DFT results

Task: estimate the ωB97M-V//ωB97X-D3(BJ) result for gaseous CoOF2 (name: difluorooxocobalt) (remark: not checked against measurements; unsure, as CCSD(T) disagrees; spin-contaminated; lacks the spin-orbit correction).
Answer: adiabatic ionisation energy 11.74 eV

Q: What does r2SCAN-D4//ωB97X-D3(BJ) give for gaseous SnF2(NH2) (name: amidodifluorotin) (remark: not checked against measurements; a structure keeps a stray imaginary mode)?
A: The adiabatic ionisation energy is 8.94 eV.

Task: estimate the ωB97M-V//ωB97X-D3(BJ) result for gaseous RuMe (name: methylruthenium) (remark: not checked against measurements; a ground state's spin is unsure).
Answer: adiabatic ionisation energy 7.51 eV

Q: What does ωB97M-V//ωB97X-D3(BJ) give for gaseous HfF3(PMe3) (name: trifluoro(trimethylphosphine)hafnium) (remark: not checked against measurements)?
A: The adiabatic ionisation energy is 5.27 eV.